Calculated properties

crystal, symmetry, functional, result, measured
CdZn4S5, No. 160, PBEsol, stiffness matrix element C13 46.78 GPa; stiffness matrix element C33 139.7 GPa; stiffness matrix element C44 24.30 GPa, -
MnNi3Al4, No. 123, PBEsol, stiffness matrix element C13 139.0 GPa; stiffness matrix element C33 192.3 GPa; stiffness matrix element C44 133.1 GPa; maximum local spin moment 2.035 μB; isotropic Poisson ratio (VRH) 0.281, -
Ga2TeSe, No. 156, PBE+D3(BJ), stiffness matrix element C13 12.31 GPa; stiffness matrix element C33 35.01 GPa; stiffness matrix element C44 11.86 GPa, -
Sr3Ti2RuO9, P-3m1, PBEsol, stiffness matrix element C13 125.0 GPa; stiffness matrix element C33 319.0 GPa; stiffness matrix element C44 114.7 GPa; maximum local spin moment 1.014 μB; isotropic Poisson ratio (VRH) 0.263; v_L (polycrystal) 7.656 km s⁻¹, -
MgZn4S5, R3m, PBE, stiffness matrix element C13 38.17 GPa; stiffness matrix element C33 125.7 GPa; stiffness matrix element C44 23.74 GPa, -
ScAlO3, No. 161, PBE, stiffness matrix element C13 90.33 GPa; stiffness matrix element C33 249.3 GPa; stiffness matrix element C44 95.57 GPa; isotropic Poisson ratio (VRH) 0.268; v_L (polycrystal) 8.846 km s⁻¹; aggregate shear-wave velocity V_S 4.978 km s⁻¹, "ScAlO3 (perovskite, Pnma): longitudinal speed of sound 10.08 km/s (isotropic aggregate), transverse speed of sound 5.72 km/s (isotropic aggregate)"
Cu4InGa3O8, No. 164, PBEsol, stiffness matrix element C13 110.9 GPa; stiffness matrix element C33 456.8 GPa; stiffness matrix element C44 26.61 GPa, -